First-principles data

crystal, system, method, remark, result
"Br adatom on Cl-terminated Si(100)(2×1), both atoms of each dimer bearing one Cl", at an adsorbate coverage of 0.85 per square nanometre, r²SCAN+rVV10, a bond of the surface opens; some Bader basins are ill defined, net charge of the adsorbed species by Bader partitioning -0.64 e
amorphous SiO2 with 4.1 OH per nm², "reaction O-H* + Ru(chd)(CO)3 → O-Ru(CO)3(chd·H)* (Ru(chd)(CO)3 = tricarbonyl(1,3-cyclohexadiene)ruthenium) at a full inhibitor layer of trimethoxy(propyl)silane (bound by Si(nPr)(OMe)3 + H* → SiC5H13O2* + CH4O; 2.8 per nm²), 1.45 nm² cell", optB88-vdW//r²SCAN+rVV10, "not checked against measurements; from a constrained structure, not a true saddle; one patch of a glass that a learned potential made; the slab has a lower form", "apparent activation energy relative to the separated reactants 5.18 eV; ETS − EIS, with the adsorbed state as initial state (IS) 5.96 eV; shift of the transition-state energy by the inhibitor, inhibited less uninhibited surface, each at its best site 5.52 eV"
non-crystalline In–Ga–Zn oxide with [In]:[Ga]:[Zn] = 2:1:1, "H atom (neighbours Ga at 1.60 Å (which has 3 O), In at 2.21 Å (4 O); nearest O at 2.82 and 2.87 Å) at an O vacancy holding one H (charge +1; as H on metal; the missing O was bonded to 1 In, 1 Ga and 1 Zn; nearest metals Ga at 1.8 Å, In at 2.3 Å, Zn at 2.6 Å, Ga at 3.3 Å and Zn at 3.5 Å)", LAK on r²SCAN geometries, "such values missed their lab check, which had only other elements; a learned potential made the glass", ²H QCC (C_Q) 0.070 MHz; EFG asymmetry parameter η 0.22
reaction Mo(N(CH3)2)4* → Mo(CH3NCH2)(N(CH3)2)3* + H* on Mo/N-terminated β-Mo2N(001), -, harmonic transition-state theory on r²SCAN+rVV10//rev-vdW-DF2, the same calculation in rev-vdW-DF2 missed its lab check on barriers; may include the slab's own magnetism, "200 °C forward rate constant, log10(k/s⁻¹) 6.5; 300 °C forward rate constant, log10(k/s⁻¹) 7.6; 400 °C forward rate constant, log10(k/s⁻¹) 8.3; log10 of the reverse rate coefficient in s⁻¹ per surface site at 300 °C, for unit coverages of the reacting species 3.6; log10 γ at 300 °C, γ = reaction probability per gas-surface collision 0.0"
an isolated pair of neutral Sn and Pt atoms, "lowest electronic state found, classical scattering by the repulsive part of the potential, by centre-of-mass energy", scalar-relativistic PBE0, not checked against measurements, momentum transfer cross-section σmt at a collision energy of 100 eV 5.66 Å²; momentum transfer cross-section σmt at a collision energy of 300 eV 3.75 Å²; momentum transfer cross-section σmt at a collision energy of 1000 eV 2.17 Å²; momentum transfer cross-section σmt at a collision energy of 3000 eV 1.22 Å²
gaseous CI2, -, r²SCAN-D4//PBE0-D3(BJ), the program warned about an electronic state, "singlet–triplet gap, E(triplet) − E(singlet) 19.6 kJ/mol"
the gas-phase dissociative electron attachment e⁻ + PtCl2(CO) → PtCl(CO)⁻ + Cl, -, B2GP-PLYP-D3(BJ)//ωB97X-D3(BJ), not checked against measurements, 0 K thermochemical limit for the reaction -1.28 eV
SiF* → F* + Si* on W(110), -, rev-vdW-DF2, this method missed its lab check, "intrinsic activation energy of the surface step, from the adsorbed reactant 0.96 eV"